Calculated properties

Crystal  Symmetry  Case  Theory  Remark  Result
hydrogenated amorphous silicon carbonitride (SiCN:H) with 39% H (modelled as Si36N22C28H54)  -  one Ar atom, at one cell's lowest site, centred 2.74 Å from the nearest atom of the undisturbed glass, closest contact Ar to H 2.75 Å, at rest  r2SCAN+rVV10  the glass is a bond-switching model  q_Bader(Ar) -0.01 e; maximum host-atom displacement 0.03 Å; glass strain energy 0.00 eV
a-ZrO2  -  one Ar atom, at the TS, bottleneck of one cell, ring = 5 Zr + 5 O, d(bottleneck center–nearest atom) = 1.75 Å in the unperturbed host, guest–host d_min = 2.45 Å for Ar···O  r2SCAN+rVV10  a learned potential made the glass; bonds of the glass change; a lower path may be missing  q_Bader(Ar) -0.05 e; maximum host-atom displacement 1.67 Å; glass strain energy 2.55 eV
amorphous SiCN:H with a hydrogen content of 21 at.% (simulation cell Si46N32C26H28)  -  one Ar atom, energetically preferred site in one glass model, centered 2.52 Å from the nearest atom of the unperturbed network, closest approach Ar–H at 2.58 Å, guest at rest  r2SCAN+rVV10  the glass is a bond-switching model  q_Bader(Ar) -0.02 e; maximum host-atom displacement 0.08 Å; glass strain energy 0.01 eV
hydrogen-free a-SiOC containing 9 at.% carbon (Si42C10O64 cell)  -  one Ar atom, at the TS, bottleneck of one cell, ring = 9 Si + 9 O, d(bottleneck center–nearest atom) = 2.46 Å in the unperturbed host, guest–host d_min = 2.61 Å for Ar···O  r2SCAN+rVV10  the glass is a bond-switching model  q_Bader(Ar) 0.00 e; maximum host-atom displacement 0.26 Å; glass strain energy 0.22 eV
a-C:H (36 at.% H, C96H54)  -  one Ar atom, single-cell bottleneck, center-to-nearest-atom distance 1.46 Å in the pristine glass, closest approach 1.93 Å between Ar and H, evaluated at the transition state  r2SCAN+rVV10  the glass is a bond-switching model  q_Bader(Ar) -0.02 e; maximum host-atom displacement 0.85 Å; glass strain energy 0.85 eV
FSG (SiOF) with 7 at.% F (modeled as Si36F8O68)  -  one Ar atom, energetically preferred site in one glass model, centered 3.13 Å from the nearest atom of the unperturbed network, closest approach Ar–O at 3.19 Å, guest at rest  r2SCAN+rVV10  the glass is a bond-switching model  q_Bader(Ar) 0.00 e; maximum host-atom displacement 0.07 Å; glass strain energy 0.01 eV
hydrogenated amorphous silicon nitride (SiN:H) with 20% H (modelled as Si44N62H26)  -  one Ar atom, at one cell's lowest site, centred 2.16 Å from the nearest atom of the undisturbed glass, closest contact Ar to H 2.31 Å, at rest  r2SCAN+rVV10  the glass is a bond-switching model  q_Bader(Ar) -0.02 e; maximum host-atom displacement 0.30 Å; glass strain energy 0.15 eV
a-Ta2O5  -  one Ar atom, energetically preferred site in one glass model, centered 2.59 Å from the nearest atom of the unperturbed network, closest approach Ar–O at 2.76 Å, guest at rest  r2SCAN+rVV10  a learned potential made the glass  q_Bader(Ar) 0.00 e; maximum host-atom displacement 0.18 Å; glass strain energy 0.11 eV
OSG (SiCOH) with one methyl group per Si atom (modeled as Si22C22O33H66)  -  one Ar atom, energetically preferred site in one glass model, centered 2.39 Å from the nearest atom of the unperturbed network, closest approach Ar–H at 2.73 Å, guest at rest  r2SCAN+rVV10  the glass is a bond-switching model  q_Bader(Ar) -0.01 e; maximum host-atom displacement 0.52 Å; glass strain energy 0.03 eV
porous organosilica glass (SiCOH) with Me/Si = 2/3 (simulation cell: Si27C18O45H54)  -  one Ar atom, energetically preferred site in one glass model, centered 2.95 Å from the nearest atom of the unperturbed network, closest approach Ar–H at 2.99 Å, guest at rest  r2SCAN+rVV10  the glass is a bond-switching model  q_Bader(Ar) 0.00 e; maximum host-atom displacement 0.05 Å; glass strain energy 0.00 eV
amorphous Al3O3N  -  one Ar atom, at one cell's lowest site, centred 2.14 Å from the nearest atom of the undisturbed glass, closest contact Ar to Al 2.49 Å, at rest  r2SCAN+rVV10  a learned potential made the glass; bonds of the glass change  q_Bader(Ar) -0.07 e; maximum host-atom displacement 0.57 Å; glass strain energy 0.65 eV
copper  Fm-3m, No. 225  Ar trapped at a vacancy, Ar coordinated by 12 Cu  r2SCAN meta-GGA  -  Ar Bader charge -0.15 e; Ar Bader volume 14.5 Å^3
B-doped silica glass with B/Si = 4/15 (simulated as Si30B8O72)  -  one Ar atom, transition-state structure in a ring of 6 Si, 2 B and 8 O atoms at the bottleneck of a single cell, with a closest contact of 2.57 Å (Ar–O), centered 2.02 Å from the nearest atom in the unperturbed amorphous network  r2SCAN+rVV10  the glass is a bond-switching model  q_Bader(Ar) -0.01 e; maximum host-atom displacement 0.57 Å; glass strain energy 0.66 eV
amorphous SiO_x (x = 1.75) in a supercell of composition Si40O70  -  one Ar atom, energetically preferred site in one glass model, centered 3.25 Å from the nearest atom of the unperturbed network, closest approach Ar–O at 3.28 Å, guest at rest  r2SCAN+rVV10  the glass is a bond-switching model  q_Bader(Ar) 0.00 e; maximum host-atom displacement 0.04 Å; glass strain energy 0.00 eV
B- and P-doped silica glass with B:P:Si = 3:2:14 (simulated as Si28B6P4O75)  -  one Ar atom, at one cell's bottleneck, in a ring of 7 Si, 1 B and 8 O atoms, centred 1.64 Å from the nearest atom of the undisturbed glass, closest contact Ar to B 2.52 Å, at the transition state  r2SCAN+rVV10  the glass is a bond-switching model  q_Bader(Ar) 0.00 e; maximum host-atom displacement 1.85 Å; glass strain energy 1.08 eV; strain energy remaining after removal of the gas 0.14 eV
hydrogenated amorphous silicon carbide (SiC:H) with 42% H (modelled as Si40C44H60)  -  one Ar atom, at one cell's bottleneck, centred 1.51 Å from the nearest atom of the undisturbed glass, closest contact Ar to H 2.16 Å, at the transition state  r2SCAN+rVV10  the glass is a bond-switching model  q_Bader(Ar) -0.02 e; maximum host-atom displacement 1.25 Å; glass strain energy 0.49 eV
a-AlN  -  one Ar atom, at the TS, bottleneck of one cell, ring = 5 Al + 5 N, d(bottleneck center–nearest atom) = 1.68 Å in the unperturbed host, guest–host d_min = 2.36 Å for Ar···N  r2SCAN+rVV10  a learned potential made the glass; bonds of the glass change; a lower path may be missing  q_Bader(Ar) -0.22 e; maximum host-atom displacement 1.42 Å; glass strain energy 2.84 eV; strain energy remaining after removal of the gas 0.04 eV